First-principles data

Lu₂Ir₃Ge (P6₃/mmc) / r2SCAN meta-GGA / volume: 17 Å³ per atom
Sc₂Ti₂PtB₅ (Cmcm) / r2SCAN meta-GGA / volume: 11 Å³ per atom